DFT results

w-AlN, strontium-on-aluminum substitution (Sr$_{Al}$), charge +2, spin 3/2, about Cs symmetry, nucleus: N with 4 Al at 1.87 to 1.89 Å, 2.78 Å from the atom with the most spin by HSE06 (remark: the ground state is unsure) => a$_{iso}$(¹⁴N) 1.35 MHz, dipolar hyperfine coupling T of ¹⁴N (A∥ = A$_{iso}$ + 2T) 1.36 MHz, e²Qq/h (¹⁴N) 0.26 MHz, EFG asymmetry parameter η 0.55, integrated spin magnetization in the atom's Voronoi volume 0.072 electrons, s-orbital spin population in the atom's PAW sphere 0.003 electrons
wurtzite GaN [P6$_{3}$mc], cobalt-on-gallium substitution (Co$_{Ga}$), charge +1, spin 5/2, about C3v symmetry, nucleus: N with 1 Co at 1.90 Å and 3 Ga at 1.99 Å, 1.9 Å from the atom with the most spin by HSE06 => a$_{iso}$(¹⁴N) 7.57 MHz, dipolar hyperfine coupling T of ¹⁴N (A∥ = A$_{iso}$ + 2T) 1.78 MHz, e²Qq/h (¹⁴N) 0.24 MHz, EFG asymmetry parameter η 0.00, integrated spin magnetization in the atom's Voronoi volume 0.363 electrons, s-orbital spin population in the atom's PAW sphere 0.017 electrons